First-principles data

DFT (r2SCAN) gives rhombohedral Pb1 Pd2 Sn3 (space group R3m, #160) a bulk modulus of 82 GPa. r2SCAN+rVV10 gives KNi2S3 (space group P-3m1) a density of 3.50 g/cm³, an energy above competing phases of 26 meV/atom and a cohesive energy of 4.07 eV/atom.